Simulation summary

With r²SCAN, we obtain for a Zn atom (bonded to 4 O; 3.92 Å from the defect) at an O vacancy holding one H (charge +1; as H on metal; the missing O was bonded to 1 In, 1 Ga and 2 Zn; nearest metals Ga at 2.0 Å, Zn at 2.2 Å, Zn at 2.4 Å, In at 3.0 Å and Ga at 3.1 Å) in a-InGaZnO₄ (remark: such values missed their lab check; a learned potential made the glass) a quadrupole coupling C_Q of ⁶⁷Zn of 27.8 MHz and a field-gradient asymmetry η of 0.20.